Within r²SCAN, Ti$_3$Fe$_2$Ga$_3$ in P-62m is found to have a magnetic Curie temperature of 505 K, a mean-field estimate of the ordering temperature of 733 K, a Weiss constant θ of 733 K and a total magnon bandwidth W$_{mag}$ of 330 meV. Within HSE06+SOC, electrons in Ca$_2$CuZn$_2$P$_3$ in P6$_3$/mmc is found to have a (S²σ/τ)_max at T = 300 K of 25 ×10¹⁰ W/(m K² s), a (S²σ/τ)_max at T = 600 K of 63 ×10¹⁰ W/(m K² s) and a (S²σ/τ)_max at T = 900 K of 98 ×10¹⁰ W/(m K² s). Within DD-RSH-CAM, a niobium-on-tin substitution in BiSnSbO$_6$ in P-31c is found to have a trap depth E$_c$ − E$_t$ (1+/0) of 0.93 eV and a trap depth E$_c$ − E$_t$ (0/1−) of 0.36 eV. amorphous Sb24Se76 was studied in HSE06 (remark: a learned potential made the glass; the network and its density may be an artifact of the potential), where its calculated band gap excluding tail states equals 2.018 eV. Within r²SCAN, the 193Ir Mössbauer spectrum of CaHfTaIr$_2$ in I-4m2 is found to have a QS(Ir) of -3.79 mm/s, a main component V$_{zz}$ of the EFG tensor at Ir of -24.2 ×10²¹ V/m² and an iridium electric field gradient (EFG) asymmetry parameter of 0.31. Within r²SCAN+rVV10, Sr6PtP2N in P21/c is found to have a closest Sr–N contact distance of 2.58 Å, a closest Sr–Pt contact distance of 2.95 Å and a closest Sr–P contact distance of 3.04 Å. La6CoIrIn2 in I4/mmm was studied in r²SCAN, where its main component V$_{zz}$ of the EFG tensor at Ir equals 6.84 ×10²¹ V/m² and its iridium electric field gradient (EFG) asymmetry parameter equals 0.00. CdAl$_4$As$_4$S in R3m was studied in r²SCAN, where its m$_{pol}$ (holes) equals 0.89 mₑ. IrS$_2$Br in R-3m was studied in r²SCAN shifted to the HSE06 gap, where its α at 589 nm (direct transitions only) equals 1.6 per μm. W$_2$MnRh$_9$ in P4/mmm was studied in r²SCAN+SOC, where its magneto-crystalline anisotropy energy density K$_{MCA}$ equals 0.29 MJ/m³, its MCA energy equals 0.30 meV per magnetic atom, its anisotropy field equals 2.7 T, its magnetic hardness parameter √(K/(μ₀M_s²)) equals 2.25 and its theoretical limit of the magnetic energy product (BH)_max equals 14 kJ/m³. Within r²SCAN, LaIr$_3$Pd$_2$ in P6/mmm is found to have a modulus of the iridium nuclear quadrupole coupling e²Qq/h of 237 MHz and a frequency of the uppermost Ir NQR line of 119 MHz. Hydrogen at an interstitial site in CaZnF$_4$ in I4$_1$/a (in the growth that favours it most) was studied in r²SCAN with HSE06 band edges, where its ΔH$_f$ (E$_F$ = E$_{VBM}$ + E$_g$/2) equals 0.48 eV. MgCu5Au6 in Immm was studied in r²SCAN, where its magnesium electric field gradient (EFG) asymmetry parameter equals 0.03. CrMn$_2$Ni$_9$ in P4/mmm was studied in r²SCAN+SOC, where its magneto-crystalline anisotropy energy density K$_{MCA}$ equals 0.022 MJ/m³ and its MCA energy equals 0.0017 meV per magnetic atom. Ni2CoSe4 in Cm was studied in r²SCAN, where its Weiss constant θ equals -228 K. Within r²SCAN, Ba4RuIr2O10 in Cmc21 is found to have a ruthenium electric field gradient (EFG) asymmetry parameter of 0.13. Within r²SCAN, an a-Al$_{0.9}$Ti$_{0.1}$O$_{1.55}$ gate dielectric on 4H-SiC (remark: a learned potential made the glass) is found to have a density of the insulating layer of 2.996 g/cc and a high-frequency dielectric constant of the insulator of 2.856. Carbon at an interstitial site in amorphous Ge$_{33.33}$O$_{66.67}$ was studied in HSE06 (remark: this method missed its lab check; a learned potential made the glass; only 3 of 6 sites gave a value), where its standard deviation over sites of the vertical charge transition level above the VBM, charge -1 to 0 equals 0.68 eV and its standard deviation over sites of the vertical charge transition level above the VBM, charge -2 to -1 equals 0.53 eV. Within r²SCAN, an indium triphosphide contact to gallium nitride (000-1) is found to have an interface energy E$_{int}$ of 1.29 J/m2. Sc$_4$IrGa$_3$ in P4/mmm was studied in r²SCAN, where its main component V$_{zz}$ of the EFG tensor at Ir equals -6.41 ×10²¹ V/m², its iridium electric field gradient (EFG) asymmetry parameter equals 0.00, its modulus of the iridium nuclear quadrupole coupling e²Qq/h equals 126 MHz and its frequency of the uppermost Ir NQR line equals 63.2 MHz. Within r²SCAN with HSE06 band edges, a tungsten-on-niobium substitution in monoclinic double perovskite Sr$_2$InNbO$_6$ is found to have a trap level E$_t$ − E$_v$ (1+/0) of 4.21 eV, a trap depth E$_c$ − E$_t$ (1+/0) of 1.07 eV, a trap level E$_t$ − E$_v$ (0/1−) of 4.77 eV and a trap depth E$_c$ − E$_t$ (0/1−) of 0.50 eV. Within r²SCAN+rVV10, a two-layer LuSBr slab (remark: this method failed a lab check: work of separation) is found to have a work of separation of 0.209 J/m2. Within HSE06, interstitial Ga in zinc-blende GaAs in F-43m (remark: further charges may be stable) is found to have a trap level E$_t$ − E$_v$ (1+/0) of 1.35 eV and a trap depth E$_c$ − E$_t$ (1+/0) of 0.00 eV. Within r²SCAN, the 193Ir Mössbauer spectrum of NbIr$_4$Zn$_3$ in P4/mmm is found to have a QS(Ir) of -0.59 mm/s, a main component V$_{zz}$ of the EFG tensor at Ir of -3.75 ×10²¹ V/m² and an iridium electric field gradient (EFG) asymmetry parameter of 0.29. Within r²SCAN+U, MnP2O6 in C2/c (at 300 K) is found to have a four-phonon scattering as a percentage of all scattering of heat-carrying phonons of 29 and a wave-like tunneling share of κ$_L$ in percent of 38. Holes in SnAs$_4$Te$_7$ in P-3m1 was studied in HSE06+SOC, where its Seebeck coefficient α for a doping density of 1e+21/cm³ at 300 K equals 0 μV/K. Ba$_4$CaTe$_5$ in R-3m was studied in r²SCAN+rVV10 and r²SCAN, where its m$_{pol}$ (holes) equals 0.82 mₑ. Within r²SCAN+SOC, La$_3$Ge$_3$Cl$_2$ in C2/m (remark: The undoped crystal's own electrons and holes change the coefficient by 10 μV/K or more up to 10²¹ per cm³ at 300 K, up to 10²¹ at 600 K and up to 10²¹ at 900 K, and the second set's often at heavier doping and lower temperature too. Those values, of which some even have their sign reversed, hang on the overlap, and on giving electrons and holes the same relaxation time. r2SCAN can close a real gap. HSE06 gives these bands no gap) is found to have a Seebeck coefficient α without doping (third most conductive axis, T = 300 K) of 1 μV/K, a Seebeck coefficient α without doping (third most conductive axis, T = 600 K) of 0 μV/K and a Seebeck coefficient α without doping (third most conductive axis, T = 900 K) of -2 μV/K. A dilute Si solute in θ-TaN in P-6m2 was studied in r²SCAN (remark: it replaces Ta), where its volume change equals -1.2 Å³ per solute atom. Ba$_2$BiFeO$_6$ in Fm-3m was studied in r²SCAN+SOC, where its Fe orbital magnetic moment (spin quantization axis along c) equals 0.017 μ_B. BaN in P-1 was studied in r²SCAN+rVV10, where its nearest-neighbour spacing d(N–N) equals 1.30 Å and its closest Ba–N contact distance equals 2.57 Å. Ti$_4$VZn$_5$ in Pmmm was studied in r²SCAN, where its total magnetic moment per atom equals 0.00 μB/atom.